Computed values

triclinic As$_6$In$_7$Sb (P1), neutral vacant indium site (Vac$_{In}$) (site 6 of 7), 28-atom cell by DFT-r2SCAN → mean outward shift of the defect site's first shell of neighbours -0.389 Å, largest shift of a host atom 0.519 Å
hexagonal MnNi$_6$Zn (P$\bar{6}$m2), neutral vacant nickel site (Vac$_{Ni}$) (site 2 of 2), 24-atom cell by DFT-r2SCAN → mean outward shift of the defect site's first shell of neighbours -0.016 Å, largest shift of a host atom 0.106 Å